compound, system, method, Hf-Cl bond length (bond that breaks during the reaction) [Å], MBO of the Hf–Cl bond that breaks in the reaction, r(Si–Cl) for the bond made in the reaction [Å], Mayer bond order of the Si–Cl bond formed in the reaction
product complex of the gas-phase reaction HfCp2Cl2 + Si(OSiH3)3 → HfCp2Cl + SiCl(OSiH3)3, "doublet; second reactant: a molecular model of an E′ centre, which is a threefold Si with an unpaired electron; surface modeled: silica", ωB97X-D3(BJ), 2.72, 0.31, 2.10, 0.97